Computed values

| Formula | Space group | Functional | Result |
|---|---|---|---|
| CaTeO4 | P2/c | r2SCAN | electron DOS effective mass 0.55 mₑ; NC (300 K) 1e+19 cm^-3; energy separation between the two lowest conduction bands 1.89 eV; hole mass 3.8 mₑ; hole density-of-states effective mass 4.1 mₑ; hole effective density of states (Nv) at 300 K 2.1e+20 cm^-3 |
| C6H24B2CrN2 | C2/c | r2SCAN+rVV10 | electron DOS effective mass 9.6 mₑ; NC (300 K) 7.5e+20 cm^-3; E(next same-spin CB) − E(lowest CB) 0.69 eV; hole density-of-states effective mass 21 mₑ; hole effective density of states (Nv) at 300 K 2.4e+21 cm^-3; VB1–VB2 splitting in the spin channel of the VBM 0.43 eV |
| orthorhombic Ag2Cs3O4 | Cmcm, No. 63 | r2SCAN | electron DOS effective mass 14 mₑ; NC (300 K) 1.4e+21 cm^-3; E(next same-spin CB) − E(lowest CB) 0.10 eV; hole mass 13 mₑ; hole density-of-states effective mass 9.9 mₑ; hole effective density of states (Nv) at 300 K 7.8e+20 cm^-3 |
| monoclinic NpSc2K3Te6 | C2/m, No. 12 | r2SCAN+rVV10 | electron DOS effective mass 1.4 mₑ; NC (300 K) 4e+19 cm^-3; E(next same-spin CB) − E(lowest CB) 0.02 eV; hole mass 1.1 mₑ; hole density-of-states effective mass 1.2 mₑ; hole effective density of states (Nv) at 300 K 3.3e+19 cm^-3 |
| monoclinic CeSrRb2O4 | P2/m, No. 10 | r2SCAN | electron DOS effective mass 22 mₑ; NC (300 K) 2.6e+21 cm^-3; energy separation between the two lowest conduction bands 0.04 eV; hole mass 2.3 mₑ; hole density-of-states effective mass 5.1 mₑ; hole effective density of states (Nv) at 300 K 2.9e+20 cm^-3 |
| alpha-InI3O9 | - | r2SCAN | electron DOS effective mass 1.3 mₑ; NC (300 K) 3.6e+19 cm^-3; energy separation between the two lowest conduction bands 0.09 eV; hole mass 13 mₑ; hole density-of-states effective mass 16 mₑ; hole effective density of states (Nv) at 300 K 1.6e+21 cm^-3 |
| BaSc(BO3)2 | C2/c | r2SCAN | electron DOS effective mass 1.4 mₑ; NC (300 K) 4.1e+19 cm^-3; E(next same-spin CB) − E(lowest CB) 0.07 eV; hole mass 5.4 mₑ; hole density-of-states effective mass 3.3 mₑ; hole effective density of states (Nv) at 300 K 1.5e+20 cm^-3 |
| triclinic VIn2MnCl6 | P-1, No. 2 | r2SCAN+U | electron DOS effective mass 0.68 mₑ; NC (300 K) 1.4e+19 cm^-3; E(next same-spin CB) − E(lowest CB) 0.14 eV; energy of the opposite-spin conduction band minimum above the CBM 0.18 eV; hole mass 4.3 mₑ; hole density-of-states effective mass 4.7 mₑ |
| Ca3Fe2O6 | I4/mmm | r2SCAN+U | electron DOS effective mass 1.3 mₑ; NC (300 K) 3.9e+19 cm^-3; E(next same-spin CB) − E(lowest CB) 0.22 eV; hole mass 1.4 mₑ; hole density-of-states effective mass 5.4 mₑ; hole effective density of states (Nv) at 300 K 3.1e+20 cm^-3 |
| orthorhombic SrB4S7 | Pmn2_1, No. 31 | r2SCAN | electron DOS effective mass 1.3 mₑ; NC (300 K) 3.9e+19 cm^-3; energy separation between the two lowest conduction bands 0.13 eV; hole mass 2.2 mₑ; hole density-of-states effective mass 5.4 mₑ; hole effective density of states (Nv) at 300 K 3.2e+20 cm^-3 |
| orthorhombic Y2LiNaS4 | Imma, No. 74 | r2SCAN | electron DOS effective mass 0.76 mₑ; NC (300 K) 1.7e+19 cm^-3; energy separation between the two lowest conduction bands 0.00 eV; hole mass 1.3 mₑ; hole density-of-states effective mass 2.6 mₑ; hole effective density of states (Nv) at 300 K 1.1e+20 cm^-3 |
| rhombohedral Al2NaKBr8 | R-3, No. 148 | r2SCAN+rVV10 | electron DOS effective mass 0.36 mₑ; NC (300 K) 5.3e+18 cm^-3; energy separation between the two lowest conduction bands 1.13 eV; hole mass 9.0 mₑ; hole density-of-states effective mass 17 mₑ; hole effective density of states (Nv) at 300 K 1.8e+21 cm^-3 |